First-principles data

- bare amorphous HfO2, reaction Ru(dmbd)(CO)3 → Ru(dmbd)(CO)2* + CO (Ru(dmbd)(CO)3 = tricarbonyl(2,3-dimethylbutadiene)ruthenium), 1.19 nm² cell: r²SCAN+rVV10 (remark: one patch of a glass that a learned potential made) Ru-O distance at the transition state (a bond that the reaction forms) 2.62 Å, Ru-C distance at the transition state (a bond that the reaction breaks) 2.43 Å, lower bound on the transition state's imaginary frequency 86 cm-1
- alpha-cristobalite SiO2(101) with 4.9 surface hydroxyls per nm² present as single silanols, HfCl4 adsorbed on a full inhibitor layer of (dimethylamino)trimethylsilane (bound by SiMe3(NMe2) + H* → SiC3H9* + C2H7N; 2.5 per nm²), cell footprint 1.63 nm²: optB88-vdW//r²SCAN+rVV10 (remark: not checked against measurements) molecular adsorption energy (negative if bound) -0.51 eV
- bare Cu(111), bis(ethylcyclopentadienyl)ruthenium adsorbed on a full inhibitor layer of octylphosphonic acid (bound by OctPO3H2 → PC8H18O3* + ½ H2; 5.4 per nm²), 1.48 nm² cell: transition-state theory on optB88-vdW//r²SCAN+rVV10 (remark: not checked against measurements; with estimated vibrations) log10 of the rate constant of molecular desorption in s⁻¹ (150 °C) 12.0
- clean (100)-oriented TiN surface, tricarbonyl(1,3-cyclohexadiene)ruthenium adsorbed on a full inhibitor layer of ethanol (bound by EtOH → C2H5O* + ½ H2; 6.7 per nm²), cell footprint 1.78 nm²: transition-state theory on optB88-vdW//r²SCAN+rVV10 (remark: not checked against measurements; its electronic state is in doubt; with estimated vibrations) log10 of the rate constant of molecular desorption in s⁻¹ (150 °C) 12.2
- bare W(110), reaction Mo(cht)(CO)3 → Mo(cht)(CO)2* + CO* (Mo(cht)(CO)3 = tricarbonyl(cycloheptatriene)molybdenum) at a full inhibitor layer of butanethiol (bound by BuSH → C4H9S* + ½ H2; 6.1 per nm²), 1.48 nm² cell, gas at 10 Pa: transition-state theory on rev-vdW-DF2//r²SCAN+rVV10 (remark: not checked against measurements; from a constrained structure, not a true saddle; its electronic state is in doubt; the inhibitors move aside, over an unknown barrier; with estimated vibrations) log10 of the rate constant of the reaction from the adsorbed state in s⁻¹ (250 °C) -68.6
- bare Ru(0001), tricarbonyl(trimethylenemethane)ruthenium adsorbed on a full inhibitor layer of (dimethylamino)trimethylsilane (bound by SiMe3(NMe2) → SiC5H14N* + ½ H2; 1.9 per nm²), 1.57 nm² cell, gas at 10 Pa: transition-state theory on optB88-vdW//r²SCAN+rVV10 (remark: not checked against measurements; it binds more strongly between the inhibitors; with estimated vibrations) log10 of the equilibrium fractional coverage by the intact molecule, ignoring reactions (250 °C) -9.2